Computed values

| Compound | Symmetry | System | Functional | Remark | Result |
|---|---|---|---|---|---|
| Zr0.975Ge0.025O2 | P21/c | random alloy | HSE06 | - | theoretical Eg 5.1 eV |
| BaAs2O6 | C2/c | Si on As's site, site 4e at 0 0.53 0.25 | r2SCAN with HSE06 band edges | further charges may be stable | transition level ε(0/-1) measured from the VBM 1.47 eV; transition level ε(0/-1) measured down from the CBM 3.53 eV |
| zincblende GeSi | - | (110) facet, outermost layer GeSi, subsurface GeSi | r2SCAN | - | displacement of surface germanium atoms away from the middle of the slab 0.27 Å; displacement of surface silicon atoms away from the middle of the slab -0.50 Å |
| scandium germanide Sc5Ge3 | No. 193 | (0001) facet, outermost layer 2 Sc, subsurface Sc3Ge3 | r2SCAN | - | vacuum work function 2.3 eV |
| MgSiAsP | No. 9 | (001) facet, outermost layer a half layer of MgSi, subsurface AsP, from the bulk band edges | HSE06 | - | conduction band minimum below the vacuum level 3.2 eV |
| Ni0.5Fe0.5CO3 | No. 167 | random alloy | r2SCAN+U | - | ⟨dNN(Ni–O)⟩ 2.09 Å; ⟨dNN(Fe–O)⟩ 2.14 Å |
| indium selenide In2Se | No. 58 | (010) facet, outermost layer In, subsurface Se | r2SCAN+rVV10 | - | vacuum work function 4.2 eV |
| tetragonal BiOCl | - | point defect Vac_O, growth conditions most conducive to defect formation | r2SCAN+rVV10 with HSE06 band edges | further charges may be stable | formation energy at the VBM for charge state -4 16.46 eV |
| m-ZrO2 | - | Vac_O–H_i | r2SCAN | - | metastable transition level ε(+3/+2) measured from the VBM 2.78 eV |
| In2AlSb3 | I-4m2 | self-trapped hole | r2SCAN+rVV10 | no self-trapped carrier was found | energy gain of the trapped state over the delocalized state 0.00 eV |
| alpha-Pa | - | (100) facet, outermost layer a half layer of Pa, subsurface Pa | r2SCAN | - | E_surf 1.9 J/m2 |
| PdPt2 intermetallic | No. 139 | (103) facet, outermost layer PdPt2, subsurface PdPt2 | r2SCAN | - | E_surf 1.6 J/m2 |